DFT results

(cyclopentadienyl)tris(dimethylamido)hafnium adsorbed on a full inhibitor layer of butylphosphonic acid (bound by BuPO3H2 + OH* → PC4H10O3* + H2O; 3.3 per nm²), less one molecule per cell, on a-HfO2 with an OH site density of 6.7 sites/nm² (surface cell area 1.19 nm², p = 10 Pa) was studied in transition-state theory on HSE06-D3(BJ)//r2SCAN+rVV10 (remark: not checked against measurements; one patch of a glass that a learned potential made; with estimated vibrations), where its log₁₀ of the equilibrium fractional surface coverage of the undissociated molecule at 250 °C, reactions excluded equals -3.5.

Within transition-state theory on ωB97M-V//r2SCAN+rVV10, tetrakis(dimethylamido)hafnium adsorbed on hydroxylated monoclinic ZrO2(-111), with 4.5 bridging OH per nm² (1.33 nm² cell, gas at 10 Pa) (remark: not checked against measurements; includes a rearrangement of the surface) is found to have a log₁₀ of the equilibrium fractional surface coverage of the undissociated molecule at 250 °C, reactions excluded of 0.0.

Tricarbonyl(trimethylenemethane)ruthenium adsorbed on a full inhibitor layer of 2,2,6,6-tetramethyl-3,5-heptanedione (enol) (bound by Hthd + OH* → C11H19O2* + H2O; 1.4 per nm²), less one molecule per cell, on amorphous SiO2 with 4.1 OH per nm² (1.45 nm² cell, gas at 10 Pa) was studied in transition-state theory on rev-vdW-DF2//r2SCAN+rVV10 (remark: not checked against measurements; one patch of a glass that a learned potential made; the slab has a lower form; with estimated vibrations), where its log₁₀ of the equilibrium fractional surface coverage of the undissociated molecule at 250 °C, reactions excluded equals -7.8.

Within transition-state theory on optB88-vdW//r2SCAN+rVV10, bis(ethylcyclopentadienyl)ruthenium adsorbed on a full inhibitor layer of pivalic acid (bound by tBuCOOH → C5H9O2* + ½ H2; 3.8 per nm²) on Ru(0001) (clean surface) (surface cell area 1.57 nm², p = 10 Pa) (remark: not checked against measurements; with estimated vibrations) is found to have a log₁₀ of the equilibrium fractional surface coverage of the undissociated molecule at 250 °C, reactions excluded of -7.0.

Within transition-state theory on ωB97M-V//r2SCAN+rVV10, dimethylbis(methylcyclopentadienyl)hafnium adsorbed on a full inhibitor layer of acetylacetone (enol) (bound by Hacac + NH2* → C5H7O2* + NH3; 3.4 per nm²), less one molecule per cell, on a-Si3N4 with an areal density of 4.3 per nm² for NH2 and 4.3 per nm² for NH (surface cell area 1.16 nm², p = 10 Pa) (remark: not checked against measurements; one patch of a glass that a learned potential made; the slab has a lower form; with estimated vibrations) is found to have a log₁₀ of the equilibrium fractional surface coverage of the undissociated molecule at 250 °C, reactions excluded of -5.3.

Within transition-state theory on optB88-vdW//r2SCAN+rVV10, MoO2Br2 adsorbed on TiN(111) + 1 ML O (next-layer N sites) + 1/3 ML H (on O) (surface cell area 0.93 nm², p = 10 Pa) (remark: not checked against measurements; crowded by its periodic images; the adsorbed molecule is an ion) is found to have a log₁₀ of the equilibrium fractional surface coverage of the undissociated molecule at 250 °C, reactions excluded of -2.5.

Acetic acid adsorbed on Cu(111) (clean surface) (surface cell area 0.88 nm², p = 10 Pa) was studied in transition-state theory on optB88-vdW//r2SCAN+rVV10 (remark: not checked against measurements), where its log₁₀ of the equilibrium fractional surface coverage of the undissociated molecule at 250 °C, reactions excluded equals -7.3.

Mo(C6H6)2 adsorbed on a full inhibitor layer of (dimethylamino)trimethylsilane (bound by SiMe3(NMe2) + H* → SiC3H9* + C2H7N; 2.7 per nm²) on a-Al2O3 with an OH site density of 7.2 sites/nm² (surface cell area 1.11 nm², p = 10 Pa) was studied in transition-state theory on HSE06-D3(BJ)//r2SCAN+rVV10 (remark: not checked against measurements; a structure isn't fully relaxed; one patch of a glass that a learned potential made; the slab has a lower form; with estimated vibrations), where its log₁₀ of the equilibrium fractional surface coverage of the undissociated molecule at 250 °C, reactions excluded equals -6.8.